Simulation summary

Calculations on an ordered monolayer of the alcohol C18H38O (R-OH → RO* + H*, R = octadecyl, H* on a surface anion) on bare MgO(100) with r²SCAN+rVV10 on rev-vdW-DF2 geometries (remark: this kind of calculation missed its lab check; at one density or more, protons moved, so the layer isn't quite the equation's product) yield a coverage Γ of lowest E per molecule (tested at 3.25, 3.79 and 4.55) of 4.55 molecules/nm². With ωB97M-V/SMD//B3LYP-D4 with no outer waters, we obtain for the [As(H3SiO4)2(OH)] species in an aqueous medium (trigonal pyramidal, singlet, ligand bound by 2 O, protonated at O ×6; ligand, in any protonation state: silicate) a lowest Wiberg bond order from As to the ligand's O of 0.72, a highest Wiberg bond order from As to the ligand's O of 0.78 and a Wiberg index W_As–OH of 0.79. With LAK with a full core hole on r²SCAN geometries, we obtain for an O atom (neighbours Ga at 1.88 Å (which has 5 O), Zn at 1.96 Å (5 O), Zn at 2.00 Å (4 O), Zn at 2.13 Å (5 O)) in amorphous gallium zinc oxide with an atomic Ga:Zn ratio of 1:1 (undefected host, quenched structure no. 3, broadening width 1 eV, energies corrected to reproduce the experimental peak in ZnO) (remark: not checked against measurements; a learned potential made the glass) a cross section at the 1st of 2 maxima in the O K-edge NEXAFS spectrum of 1.13 Mb and a peak absorption cross section at the oxygen K edge (2nd peak out of 2) of 0.81 Mb. Calculations on the (Ta_Hf–Y_Hf) defect complex in ferroelectric orthorhombic HfO2 (charge +1, spin 1/2, about C1 symmetry, nucleus: Hf with 7 O at 2.03 to 2.28 Å, 4.53 Å from the atom with the most spin) with hybrid DFT (HSE06) (remark: the electron may be partly the host's own; the isotropic part lacks core polarization) yield an A_iso(¹⁷⁷Hf) of 2.40 MHz and a ¹⁷⁷Hf dipolar HFC A_dip (A∥ = A_iso + 2A_dip) of 2.04 MHz. With DFT-PBEsol, we obtain for the band of the C-C stretch of CH bonded to two C and Hf (the higher in wavenumber of 2 such; 2 modes per cell) at the reacting site after the step O-Hf(C5H5)(NMe2)(OH)* + H2O → O-Hf(C5H5)(OH)2* + HNMe2 (earlier: HfCp(NMe2)3 binds at O-H and loses NMe2 as HNMe2, then H2O replaces the grafted group's NMe2 with OH, releasing HNMe2) on α-cristobalite SiO2(101) with 4.9 single silanols per nm² (1.6 nm² cell) (remark: such values missed their lab check in r2SCAN+rVV10; the product may have lower forms) a harmonic vibrational frequency (intensity-weighted average) of 1371 1/cm. With DD-r²SCAN, we obtain for the (La_Zr–Ti_Hf) defect complex in HfZrO4 (space group No. 7) (ordered alloy, lowest-energy configuration for each charge state) (remark: the pair may not be bound; not checked against measurements) a (2-/3-) thermodynamic transition level above the valence band edge of 5.67 eV, a pressure dependence of the (-2/-3) level above EV, d(ET − EV)/dP of 27 meV/GPa and a pressure derivative of the (-2/-3) level depth below the conduction-band minimum of -14 meV/GPa. Calculations on In–N bond cleavage in In(OH)2(H2O)-NHIn(OH)2(H2O) (a cluster model of InN) by OH⁻ in aqueous solution (explicit solvation by 3 extra waters, 1 molar etchant, hydrolytic mechanism) with LC-ωPBE-D3(BJ)/SMD//B3LYP-D4 (remark: this method missed its lab check; includes the metal's uptake of water; the metal may hold too few waters; forms with a further bridge, which can be much lower, were left out) yield a Gibbs energy change ΔG for forming the prereaction complex from the separated reactants at 25 °C of -45.7 kJ/mol, a free-energy level of the transition state relative to the separated reactants, In-N bond scission with H transfer, 25 °C of 19.5 kJ/mol and a Gibbs free energy of the product complex relative to the separated reactants at 25 °C of -54.3 kJ/mol. Calculations on the reaction Ge-Se + HF → Ge-F + H-Se of one molecule with one Ge-Se bond in GeSe in non-crystalline form (at one 2.37 Å bond picked as typical, with the attacked Ge bonded to 2 Se and 2 Ge, and the leaving Se to 2 Ge at an angle of 107° to the bond, in the product) with r²SCAN+rVV10 (remark: a learned potential made the glass) yield a Ge(attacked)–Se(leaving) distance of 3.47 Å, a Ge(attacked)–F(molecule) distance of 1.81 Å, a r(F_mol···H_transferred) of 4.11 Å and a distance between the leaving-group selenium and the transferring hydrogen of 1.48 Å.